First-principles data

At the LDA level, bismuth trichloride [P63/m] shows a TDDFT absorption depth at 30.4 nm of 78.9 nm, a TDDFT absorption depth at 58.4 nm of 14.4 nm, a TDDFT reflectance at 30.4 nm of 0.16 %, a TDDFT reflectance at 58.4 nm of 5.7 % and an α⁻¹(30.4 nm)/α⁻¹(58.4 nm) of 5.5.

At the PBEsol against the same mixture level, LiPdH [P4/mmm] (compare: mixture) shows an E(compound) − E(competing-phase mixture) in PBEsol of 3 meV atom⁻¹.

At the r²SCAN+rVV10 level, double perovskite Cs2AgAsCl6 [Fm-3m] shows a V/N of 27.7 A^3/atom.

According to an independent-particle absorption spectrum (r²SCAN+rVV10, shifted to HSE06's gap), Ba2AuInO5 [P4/mmm] has a 589 nm birefringence of 0.287, an index of refraction at 589 nm of 2.26 and a computed offset of the absorption edge above E_g of 1.19 eV.

At the HSE06 level, Na2(NO3)Cl [P2/c] shows a computed smallest direct band-gap energy E_g,dir of 5.15 eV.

At the r2SCAN level, LiGaF4 [P2/c] shows a net spin moment of 0.00 μ_B/atom.

According to r2SCAN, CaNiCu3Al [Amm2] has a density ρ of 5.83 g/cm3, an energy relative to competing phases of 59 meV atom⁻¹, a cohesive energy per atom of 3.91 eV/atom and a D(E_F) of 0.48 per eV per atom.

According to r²SCAN+rVV10, PtRhTe2 [R3m] has a net spin moment of 0.00 μ_B/atom.

According to r2SCAN, AgCdTaS4 [I222] has an ε_∞ (r2SCAN) of 5.32.

According to r2SCAN, chromium(III) arsenate [Cmmm] has a V/N of 9.5 A^3/atom.

At the r²SCAN+rVV10 level, CuAlGeTe4 [I-4] shows a lattice thermal conductivity along the least conductive direction at 300 K (BTE, r2SCAN) of 4.87 W/m-K, a fraction of the phonon thermal conductivity carried by interband tunneling at 300 K (r2SCAN BTE) of 1 %, a ⟨Γ/ω⟩ (phonon BTE, r2SCAN, 300 K) of 1.4 %, a ratio of κ_L in the most conductive direction to that in the least conductive at 300 K (Boltzmann transport, r²SCAN) of 1.15, a phonon mean free path at 50% cumulative lattice thermal conductivity at 300 K (BTE, r2SCAN) of 78.5 nm and an average LTC at 300 K excluding isotope scattering, from r2SCAN Boltzmann transport calculations of 5.50 W/m-K.

According to PBEsol, Sm3TaO7 [Amm2] has a lowest principal piezoelectric d coefficient (E ∥ polar axis) of -7.1 pC/N, a max. thickness-shear k² of 11.0 %, a maximum effective transverse piezoelectric coefficient e31,f of 1.84 C/m2 and a largest ratio of the squared effective piezoelectric coefficient e31,f to the absolute permittivity of 13.9 GPa.

At the r²SCAN with spin-orbit coupling level, Ba2HfZrO6 [Fm-3m] shows a valley splitting Δ_v of the valence band edge at the r²SCAN level of 0.000 meV.

At the r2SCAN level, titanium tin carbide MAX phase [P63/mmc] shows a V/N of 14.9 A^3/atom.

At the r2SCAN level, ScIr2 [I-42d] shows a net spin moment of 0.00 μ_B/atom.

According to PBEsol, Li2MgPb3 [P4/mmm] has a net spin moment of 0.00 μ_B/atom.